DFT results

With transition-state theory on rev-vdW-DF2//r2SCAN+rVV10, we obtain for the reaction [C2H6N]* + MoCl5 → Cl* + [C2H6N]MoCl4 at a full inhibitor layer of (dimethylamino)trimethylsilane (bound by SiMe3(NMe2) + F* → C2H6N* + SiC3H9F; 2.5 per nm²) on amorphous HfO2 with 6.7 F per nm² (1.19 nm² cell, gas at 10 Pa) (remark: not checked against measurements; an unconfirmed saddle; in the adsorbed product the ligand only bridges to the surface; one patch of a glass that a learned potential made; other bonds change too; the slab has a lower form; with estimated vibrations) a log10 of the reverse rate constant in s⁻¹ (400 °C) of 0.3.